DFT results

We ran HSEsol on CH5NSe2 (Pc, No. 7) (at 4 gigapascals) and found that its computed band gap E_g is 1.42 eV.